First-principles data

## amorphous Al2O3 with 7.2 OH per nm², surface Al atom (bonded to 6 O; 3.6 Å below the adsorbate-free surface's top heavy atom) beside reacted F2 (split into 2 × F (on Al)), coverage 0.90 per nm²
r2SCAN+rVV10 results
remark: one small patch, and a learned potential made the glass; the surface is metastable, as it has a lower form; other products may be lower
shortest Al–O bond length: 1.77 Å
maximum Al–O bond length: 2.22 Å